DFT results

VSnSe4 (space group C2/m, #12) by rev-vdW-DF2 -> theoretical density 5.836 g cm⁻³, mean nearest-neighbor separation 2.547 Å, cell length a 13.09 Å, lattice parameter b 3.579 Å, lattice parameter c 6.736 Å, angle β between the conventional lattice vectors a and c 118.9 deg